First-principles data

Calculations on double perovskite Ca2NiWO6 with r2SCAN+U yield a B/G ratio of 2.02, a longitudinal sound velocity vL of 6.63 km s⁻¹, a sound velocity vT (shear mode) of 3.62 km s⁻¹, an average elastic wave velocity vm of 4.03 km s⁻¹, a Debye temp. of 532 K and a minimum lattice thermal conductivity of 1.5 W/mK.